DFT results

At the DFT (r2SCAN) level, In3P2Sb (I4/mmm) (at 3 GPa) shows a DOS near EF (about ±0.2 eV) of 0.464 states/eV per atom. At the MS0 level, Ti3Nb2C4 (C2/m) (-3.6% biaxial strain in the (010) plane) shows a DOS near EF (about ±0.2 eV) of 0.320 states/eV per atom. At the HSEsol+SOC level, Hf3Ge2 (P4/mbm) (-3.6% biaxial strain in the (001) plane, other dimensions held) shows a DOS near EF (about ±0.2 eV) of 0.461 states/eV per atom. At the AM05+SOC level, monoclinic FeAuBi4 (P2/m, No. 10) (lattice parameters set to FeAuSb4 values) shows a DOS near EF (about ±0.2 eV) of 0.473 states/eV per atom.